Simulation summary

gallium(III) nitride, Mn incorporated on the Ga sublattice (Mn_Ga), charge q = 0, 2S = 4
functional: PBEsol (partly with r2SCAN force constants) + T-matrix
remark: not checked against measurements; leaves out scattering by the defect's spin or reorientation; from a small supercell, whose images affect the defect strongly; sensitive to a small gap between the defect's levels
lowest-lying phonon scattering resonance frequency, phase-shift derived, sharp or broad: 3.7 THz

zinc-blende AlP [F-43m], C on Al's site, charge +1
functional: r2SCAN + T-matrix
remark: not checked against measurements; the defect's scattering is probably a little low; a charged defect's resonance can depend on the cell's size
lowest-lying phonon scattering resonance frequency, phase-shift derived, sharp or broad: 6.6 THz

β-carborundum, Li incorporated on the C sublattice (Li_C), defect charge +1, spin moment 2 μ_B, off-center Li in a vacancy-interstitial-like configuration
functional: PBEsol (partly with r2SCAN force constants) + T-matrix
remark: not checked against measurements; the defect's scattering is probably a little low; a charged defect's resonance can depend on the cell's size; leaves out scattering by the defect's spin or reorientation; from a small supercell, whose images affect the defect strongly; rough, as an atom is too loosely held to be harmonic; sensitive to a small gap between the defect's levels
lowest-lying phonon scattering resonance frequency, phase-shift derived, sharp or broad: 0.85 THz

MgO [Fm-3m], interstitial Cu, charge +1
functional: HSE06 (partly with r2SCAN force constants) + T-matrix
remark: not checked against measurements; the defect's scattering is probably a little low; a charged defect's resonance can depend on the cell's size; rough, as an atom is too loosely held to be harmonic
lowest-lying phonon scattering resonance frequency, phase-shift derived, sharp or broad: 1.6 THz

bixbyite indium sesquioxide, B interstitial (B_i), net charge +3 e
functional: r2SCAN + T-matrix
remark: not checked against measurements; the defect's scattering is probably a little low; a charged defect's resonance can depend on the cell's size
lowest-lying phonon scattering resonance frequency, phase-shift derived, sharp or broad: 2.8 THz

α-aluminium oxide [R-3c], F interstitial (F_i), net charge +1 e
functional: PBEsol (partly with r2SCAN force constants) + T-matrix
remark: not checked against measurements; the defect's scattering is probably a little low; a charged defect's resonance can depend on the cell's size
lowest-lying phonon scattering resonance frequency, phase-shift derived, sharp or broad: 4.0 THz

corundum-type gallia, Sb incorporated on the Ga sublattice (Sb_Ga), net charge +2 e
functional: PBEsol (partly with r2SCAN force constants) + T-matrix
remark: not checked against measurements; the defect's scattering is probably a little low; a charged defect's resonance can depend on the cell's size
lowest-lying phonon scattering resonance frequency, phase-shift derived, sharp or broad: 3.9 THz

ZnInGaO4 [R3m], interstitial Li, ordered model, charge +1
functional: HSE06 (partly with r2SCAN force constants) + T-matrix
remark: not checked against measurements; the defect's scattering is probably a little low; a charged defect's resonance can depend on the cell's size; the real, disordered material conducts heat much less well
lowest-lying phonon scattering resonance frequency, phase-shift derived, sharp or broad: 4.1 THz